According to hybrid DFT (HSE06), missing oxygen atom in amorphous In-Sn oxide with an In-to-Sn atomic ratio of 5:1 (sample of 18 electron-trapping sites, Fermi energy at the conduction band edge) (remark: a learned potential made the glass; not checked against measurements) has a share of sites whose stable charge is +2 of 100 %.

According to hybrid DFT (HSE06), an O vacancy in amorphous Ga-Zn oxide (Ga:Zn = 2:1) (32 sampled sites that can trap electrons, Fermi level at the conduction band minimum) (remark: a learned potential made the glass; not checked against measurements) has a share of sites whose stable charge is +2 of 9 %.